First-principles data

Crystal; Space group; Case; Method; Remark; E_surf [J/m²]
SrCuGa2Al; I-4m2; (100) surface, 6.3 Å film; MACE-MPA-0 (machine-learned potential); -; 0.85
cubic TaW2Mo; Fm-3m; (110) surface plane, 4.5 Å thick; hybrid DFT (HSE06); doubtful: it includes the strain energy of another functional's geometry; 3.30
trigonal Y3ZnGa2; P-3m1; (10-10) surface plane, 8.6 Å thick; DFT (r2SCAN); -; 1.20
hexagonal Nb4InC2Bi; P-6m2; (11-20) surface plane, 4.9 Å thick; hybrid DFT (HSE06); doubtful: it includes the strain energy of another functional's geometry; 1.93